Computed values

| crystal | functional | electron polaron coupling constant α | polaron binding energy E_pol (electron) [meV] | electron-polaron mass m_pol [m_0] | mean LO phonon frequency ωLO [meV] |
|---|---|---|---|---|---|
| hexagonal cesium cadmium trichloride | r2SCAN+rVV10 and r2SCAN | 3.45 | 78 | 0.93 | 21 |